Computed values

Q: What does AM05 give for lanthanum incorporated on the niobium sublattice in Nb3Se4 (space group P6_3/m) (1-in-12 replacement)?
A: The D(E) averaged from about 0.4 eV below to about 0.4 eV above E_F is 0.425 states/eV per atom.

Task: estimate the DFT (r2SCAN) result for Cu substituting for Fe (next to 6 Fe, 5 Mn and 3 Ni) in Mn3Fe3Ni (space group R3m) (1 in 12) (remark: doubtful: the cells may be in different spin or electronic states, so their differences needn't come from the stated change).
Answer: substitution energy E_sub 0.14 eV

Q: What does SevenNet-l3i5 (machine-learned potential) give for bromine incorporated on the chlorine sublattice in teepleite (Na2H4BO4Cl) (1-in-4 replacement)?
A: The substitution energy E_sub is 0.46 eV.

Q: What does hybrid DFT (HSE06) give for the (1 0 0) surface of Ir2Co (space group C2/m) (film 14.0 angstroms in thickness) (remark: doubtful: it includes the strain energy of another functional's geometry)?
A: The specific surface energy is 2.82 J m⁻².

Task: estimate the DFT (r2SCAN) result for Ba3Fe2ZnO9 (space group P-3m1).
Answer: unit-cell parameter a 5.584 Å and c 6.864 Å

Q: What does DFT-PBEsol give for a slab model of the (110) surface of HfTiNbSn (thickness ~12 Å, Pb replacing the outermost Sn atoms)?
A: The D(E) averaged from about 0.2 eV below to about 0.2 eV above E_F is 1.001 states/eV per atom.

Task: estimate the HISS result for the (1 0 0) surface of ZnIn2GeN4 (space group I-42m) (film 4.8 angstroms in thickness).
Answer: electron affinity χ 6.33 eV

Q: What does SOGGA give for lithium incorporated on the magnesium sublattice (site 1 of 3) in Mg3CdZn4S8 (space group P3m1) (1-in-9 replacement)?
A: The calculated width of the largest electronic gap close to E_F is 1.893 eV and the calculated energy gap between occupied and unoccupied states is 0.000 eV.

Task: estimate the hybrid DFT (HSE06) result for lead incorporated on the silver sublattice (5-fold site) in Ag2HPO4 (space group P3_112) (1-in-6 replacement).
Answer: calculated width of the largest electronic gap close to E_F 2.234 eV and calculated energy gap between occupied and unoccupied states 0.000 eV

Q: What does DFT-PBEsol give for InAlSb2 (space group Cm)?
A: The D(E) averaged from about 0.2 eV below to about 0.2 eV above E_F is 0.424 states/eV per atom.

Task: estimate the HISS result for Sb substituting for Ge (9-fold site) in Sr5Ge3 (space group I4/mcm) (1 in 12).
Answer: D(E) averaged from about 0.4 eV below to about 0.4 eV above E_F 0.186 states/eV per atom

Q: What does hybrid DFT (HSE06) give for Be2HgZnSe4 (space group Cm)?
A: The unit-cell parameter a is 13.15 Å, the lattice parameter b is 3.897 Å, the c is 6.779 Å, the theoretical density is 5.818 g/cm3, the average nearest-neighbor distance ⟨d_NN⟩ is 2.311 Å and the angle between the a and c axes of the conventional cell is 99.76 deg.

Task: estimate the PET-OMat-S (machine-learned potential) result for Ir10NiPd (space group I4/mmm).
Answer: G_H 173.1 GPa, VRH-averaged elastic modulus E 434.6 GPa, ω_max(Γ) of the simulation cell 211.2 cm-1, Ir5Ni–Ir5Pd mixing energy (P4/mmm endmembers as reference) 9.003 meV per atom, VRH Poisson's ratio 0.255 and longitudinal sound velocity v_l (polycrystalline) 5.109 km s⁻¹

Q: What does hybrid DFT (HSE06) give for cadmium incorporated on the mercury sublattice (site 1 of 2) in MgHg3Te4 (space group I-42m) (1-in-12 replacement)?
A: The calculated width of the largest electronic gap close to E_F is 0.826 eV and the calculated energy gap between occupied and unoccupied states is 0.826 eV.

Q: What does hybrid DFT (HSE06) give for bismuth incorporated on the tellurium sublattice (site 2 of 2) in Ge7S2Se3Te2 (space group Cm) (1-in-6 replacement)?
A: The calculated energy gap between occupied and unoccupied states is 0.000 eV.

Q: What does DFT (r2SCAN) give for lead incorporated on the gallium sublattice in Heusler ScPd2Ga (25% Pb doping)?
A: The unit-cell parameter a is 6.416 Å, the avg. dopant–NN distance (8 neighbors) is 2.877 Å and the atomic volume change ΔΩ/Ω_0 is 3.777 %.

Task: estimate the LAK result for phosphorus incorporated on the carbon sublattice (site 1 of 2) in Nb4GaC3 (space group P6_3/mmc) (16.7% P doping).
Answer: D(E) averaged from about 0.4 eV below to about 0.4 eV above E_F 0.404 states/eV per atom

Task: estimate the r2SCAN+rVV10 result for a neutral Y interstitial in YZnGa2 (space group P4/mmm) (32-atom cell, from the pure elements).
Answer: energy of formation -0.79 eV

Q: What does DFT (r2SCAN) give for the (0 1 0) surface of BiMnSe3 (space group P2_1/m) (film 3.6 angstroms in thickness)?
A: The magnetization M is 0.80 Bohr magnetons per atom.

Task: estimate the DFT (r2SCAN) result for ZrAuAl (space group F-43m).
Answer: bulk modulus K 127 GPa

Task: estimate the HSE03 result for LuNbSi (space group P4/nmm).
Answer: calculated VBM–CBM gap 0.00 eV

Task: estimate the SevenNet-0 (machine-learned potential) result for CaMgSc2Zn4 (space group R-3m).
Answer: formation energy per atom -0.27 eV atom⁻¹

Q: What does DFT-PBEsol give for the (0 0 1) surface of MgRh4Ge6 (space group I-42m) (film 4.5 angstroms in thickness)?
A: The specific surface energy is 1.44 J m⁻².

Q: What does DFT-PBEsol give for Tl2SnFCl5 (space group I4mm)?
A: The formation energy per atom is -1.24 eV atom⁻¹.